| Crystal | System | Method | Surface energy per unit area [J/m²] |
|---|---|---|---|
| tetragonal Ruddlesden–Popper La4310 | (103) slab | DFT-r2SCAN | 1.38 |